First-principles data

HSE06 hybrid DFT run on MoSi2-type PdTi2, Mo_Pd, substitution level 1/9 finished: D(E) averaged from about 0.4 eV below to about 0.4 eV above EF = 0.515 states/eV per atom
HSE06 hybrid DFT run on TaSr2N3 (001) (space group C2/c), 18.7 Å thick layer finished: calculated lowest direct bandgap = 2.773 eV
DFT-LDA run on YLiB4H16 (space group P-42m), Va_B^{0}, 44 atoms/cell finished: net spin magnetic moment per cell = 1 μB, maximum local spin moment = 0.227 μB
PET-OMat-S (machine-learned potential) run on ordered MgSe0.5S2.5 (space group C2/c) finished: volume = 21.3 Å3/atom
DFT (PBEsol) run on MgRhNiIn (space group F-43m), neutral H interstitial, 32-atom cell (remark: doubtful) finished: D(E) averaged from about 0.4 eV below to about 0.4 eV above EF = 0.442 states/eV per atom
DFT (PBEsol) run on HfZrSbAs (space group P-3m1), P substituting for As (next to 6 Zr), 1 in 8 finished: D(E) averaged from about 0.4 eV below to about 0.4 eV above EF = 0.288 states/eV per atom
r2SCAN meta-GGA run on Bi2CdCa2 (010) (space group Cmc21), 17.5 Å thick layer finished: surface energy = 0.57 J m⁻²
HSE06 hybrid DFT run on Nb2SrBa3O9 (space group P-3m1), Au_Nb, substitution level 1/4 finished: unit cell dimension a = 5.927 Å, unit-cell parameter c = 7.588 Å, average bond length at the dopant site (3 nearest neighbors) = 1.942 Å, change in average atomic volume = -1.575 %
TM run on In2Ni2Ca (space group I4/mmm) finished: D(E) averaged from about 0.4 eV below to about 0.4 eV above EF = 0.639 states/eV per atom
DFT (PBEsol) run on SnCr2Ag2S6 (space group C2/m) finished: net magnetic moment μ = 0.55 μB/atom
optPBE-vdW run on SnSc6Se5 (space group C2/m), Ta_Sc (site 1 of 2), substitution level 1/24 finished: D(E) averaged from about 0.4 eV below to about 0.4 eV above EF = 0.562 states/eV per atom
DFT (PBEsol) run on NiScMg (001) (space group Cmcm), 5.7 Å thick layer finished: D(E) averaged from about 0.2 eV below to about 0.2 eV above EF = 0.801 states/eV per atom
HSE06 hybrid DFT run on Ga3AlAg4Se8 (space group P1) finished: volume = 25.1 Å3/atom
HSE06 hybrid DFT run on Sc4PtNi2Au (space group R-3m), (10-10) surface, 5.3 Å film finished: work function Φ = 3.34 eV
DFT (PBEsol) run on Mo4W2Ta (010) (space group Cm), 4.7 Å thick layer finished: work function Φ = 4.05 eV
r2SCAN meta-GGA run on HfCoSi3 (space group Cmmm) finished: D(E) averaged from about 0.2 eV below to about 0.2 eV above EF = 0.260 states/eV per atom
PET-OMat-S (machine-learned potential) run on Al3ZnAg4Sr2 (space group P-4m2), Ge_Al (4-fold site), substitution level 1/12 finished: substitution energy = -0.04 eV
DFT (PBEsol) run on PdCaF5 (space group C2/c), O_F (site 1 of 3), 10% O doping finished: net spin magnetic moment per cell = 1 μB, maximum local spin moment = 0.556 μB
HSE06 hybrid DFT run on HfFeAl5 (space group P4/mmm) finished: D(E) averaged from about 0.4 eV below to about 0.4 eV above EF = 0.293 states/eV per atom
HSE06 hybrid DFT run on Ac2S2Te (space group P-3m1) finished: formation energy per atom = -2.32 eV atom⁻¹
r²SCAN+rVV10 run on SnSc2S4 (space group P4/mmm) (remark: doubtful: it includes the strain energy of another functional's geometry) finished: formation energy per atom = -1.51 eV atom⁻¹
PBEsol+DMFT run on HfTi2Ag2S6 (space group P-31m) finished: largest persistent d-electron local moment in the paramagnet = 0.418 μB, largest equal-time local magnetic moment of any d shell = 1.538 μB
SOGGA run on Hf2CBi (space group P63/mmc) (remark: doubtful: it includes the strain energy of another functional's geometry) finished: formation energy per atom = -0.69 eV atom⁻¹
r2SCAN meta-GGA run on Pt2Nb (space group Immm), In_Pt, substitution level 1/18 (remark: doubtful) finished: substitution energy = 0.92 eV